Calculated properties

| formula | space group | method | result |
|---|---|---|---|
| AcInO3 | No. 62 | r2SCAN shifted to the HSE06 gap | refractive index along the a axis at 589 nm 2.07; n (E ∥ b, λ = 589 nm) 2.06; nc(589 nm) 2.08 |
| Li2GeBr4 | No. 43 | r2SCAN+rVV10 shifted to the HSE06 gap | refractive index along the a axis at 589 nm 2.27; n (E ∥ b, λ = 589 nm) 2.27; nc(589 nm) 2.16 |
| CaGa2As2O7 | No. 155 | r2SCAN shifted to the HSE06 gap | ordinary refractive index at 589 nm 1.84; nc(589 nm) 1.75 |
| Cu2NiPS4 | No. 82 | r2SCAN shifted to the HSE06 gap | ordinary refractive index at 589 nm 3.32; nc(589 nm) 3.59 |